First-principles data

BeZn4S5 (R3m), (11-20) surface, 3.7 Å film by GGA-PBEsol → electron affinity χ 3.12 eV
Br2 S2 Zr1, Br-site Cl (Cl_Br) in a sheet, 25% Cl doping by HISS (remark: doubtful: the result may have an error that comes from the set-up or the analysis) → electron affinity χ 4.26 eV